Simulation summary

CuScSe2 (C2/m)
functional: HSE12s
calculated smallest direct gap: 1.813 eV

(110) Zn2Ni3W surface (P4/mmm), film 11.3 angstroms in thickness
functional: HSE06 hybrid DFT
remark: doubtful: it includes the strain energy of another functional's geometry
surface energy: 2.16 J/m²

CoCu3Al6 (P3m1)
functional: r²SCAN+rVV10
density of states within about 0.2 eV of the Fermi level: 0.174 states/eV per atom

AuPd5Sr8 (I-4), calcium atom occupying a strontium lattice site (next to 1 Au and 2 Pd), 1 out of 16
functional: r²SCAN+SOC
density of states within about 0.4 eV of the Fermi level: 0.462 states/eV per atom

cation-ordered rock salt NbLi3O4, lead atom occupying a lithium lattice site, 1 out of 12
functional: HSE06 hybrid DFT
calculated widest gap near the Fermi level: 2.821 eV
calculated gap between filled and empty levels: 0.966 eV
net spin moment of the cell: 1 μB
largest spin moment on one atom: 0.502 μB

(100) CrTa4 surface (I4/m), film 10.8 angstroms in thickness
functional: r2SCAN meta-GGA
work function: 4.00 eV

AlLiP2S6, lead atom occupying a phosphorus lattice site in a sheet, 1 out of 8
functional: DFT (PBEsol)
electron affinity: 6.07 eV

cubic perovskite FeSrO3 (Pm-3m)
functional: r²SCAN-L
largest spin moment on one atom: 2.978 μB
expt.: ordered moment 2.7 μB (cubic perovskite, for Fe, spiral order, near-stoichiometric oxygen)

(10-10) Pd2YSi surface (P6_3/mmc), film 14.7 angstroms in thickness
functional: HSE06 hybrid DFT
calculated band gap: 0.00 eV

Al2O3 (P6_3/mmc), neutral aluminum vacancy (6-fold site), Al-rich case, periodic cell with 40 atoms
functional: HSE06 hybrid DFT
remark: doubtful: it includes the strain energy of another functional's geometry
defect formation energy: 12.55 eV

MnFe2Co3Ni6 (P2/m), neutral Fe vacancy, 24-atom cell, from the pure elements
functional: DFT (PBEsol)
defect formation energy: 2.26 eV

TiZrSiGe (Pm)
functional: DFT (PBEsol)
remark: doubtful: the average over energy may be far from the value at the Fermi level itself, and can even change the other way
density of states within about 0.4 eV of the Fermi level: 0.425 states/eV per atom